Computed values

bixbyite indium oxide (space group Ia-3), oxygen self-interstitial (O(i)), charge +1, spin 1/2, about C1 symmetry, nucleus: In with 6 O at 2.12 to 2.24 Å, 4.62 Å from the atom with the most spin by HSE06 (remark: the isotropic part lacks core polarization) => ¹¹⁵In isotropic hyperfine constant -6.39 MHz, ¹¹⁵In dipolar hyperfine coupling T (A∥ = A_iso + 2T) 0.17 MHz
IGZO (space group P2/m), substitutional phosphorus impurity at the oxygen site (PO), Ga and Zn ordered in rows, charge 0, spin 1/2, on the O site with 2 Ga and 2 Zn at a mean 2.03 Å, about Cs symmetry, nucleus: In with 6 O at 2.13 to 2.24 Å, 3.44 Å from the atom with the most spin by r²SCAN on HSE06 geometries (remark: this charge is never the stable one; the isotropic part lacks core polarization) => ¹¹⁵In isotropic hyperfine constant -33.3 MHz, ¹¹⁵In dipolar hyperfine coupling T (A∥ = A_iso + 2T) -0.16 MHz